When the (110) surface of AgCuZnSiTe4 (space group I-4) is calculated with RPBE, the adsorption energy of H by RPBE is 0.46 eV.

When tetragonal Bi3In5 (space group I4/mcm, No. 140) is calculated with RPBE (remark: relaxed again to a c axis 10% longer than its try's), the adsorption energy of H by RPBE is 0.57 eV, the adsorption energy of OH by RPBE is 0.31 eV and the adsorption energy of H less that of OH by RPBE is 0.25 eV.